orthorhombic BaSrMg₅Ag₅ [Pmmm] | BEEF-vdW | DOS within ~0.4 eV of EF 0.522 states/eV per atom | excess enthalpy over a mechanical mixture of Pmmm Sr₂Mg₅Ag₅ and Pmmm Ba₂Mg₅Ag₅ 0.088 meV/atom
tetragonal Zr₃Fe [P4/mmm] | DFT (PBEsol) | net magnetic moment μ 0.12 μB/atom
U3Sb4 [I-43d], Ge substituting for Sb, 12.5% Ge | r2SCAN+SOC (remark: doubtful: the moment doesn't fit the electron count, so bands are partly filled on this k-mesh) | cell spin magnetic moment 11.91 Bohr magnetons | largest single-site spin moment (m_max) 2.051 Bohr magnetons | max. abs. orbital moment on a single atom 1.371 Bohr magnetons
monoclinic Fe₇Pt₃Ni₂ [P2/m], neutral vacant Fe site (site 2 of 5), 24-atom cell, μi = μi(pure element) | N12 (remark: doubtful: it includes the strain energy of another functional's geometry) | formation enthalpy 1.77 eV
monoclinic Fe₃Co₂Ga [C2/m] | r2SCAN meta-GGA | mean separation ⟨d⟩ between cobalt and its 12 closest neighbors 2.598 angstrom | mean separation ⟨d⟩ between iron and its 12 closest neighbors 2.606 angstrom
Ga3Al5P7As [R3m] | B1WC | calculated largest spacing between adjacent energy levels near the Fermi level 2.234 eV | calculated electronic gap between occupied and empty levels 2.234 eV
orthorhombic Al₇P₂As₅ [Imm2], Sb on the As site (site 3 of 3), 1 out of 10 | DFT-LDA (remark: doubtful: it includes the strain energy of another functional's geometry) | substitution energy E_sub 0.92 eV
MgMn₂O₈, Re on the Mn site in a sheet, 1 out of 6 | mTASK | calculated largest spacing between adjacent energy levels near the Fermi level 2.576 eV | calculated electronic gap between occupied and empty levels 2.576 eV
tetragonal Au₄In [I4/m], (100) surface, slab thickness = 9.9 Å | r2SCAN meta-GGA | specific surface energy 0.84 J/m^2
CoPd3PtNi4 [Fmm2] | EAM (force field) | bulk modulus 180 GPa
perovskite bismuth indate [Pna2₁] | HSE06 hybrid DFT | onset of the high-absorption region (α ≥ 10/μm) 4.330 eV | R at 589 nm 15.76 % | refractive index at 589 nm 2.317 | extinction coefficient κ (λ = 589 nm) 0.000 | refractive index at 193 nm 2.250 | extinction coefficient κ (λ = 193 nm) 1.486
monoclinic Cs₂BaCd₂Se₄ [C2/m], (010) surface, slab thickness = 8.9 Å | HISS+SOC (remark: doubtful: it includes the strain energy of another functional's geometry) | specific surface energy 0.43 J/m^2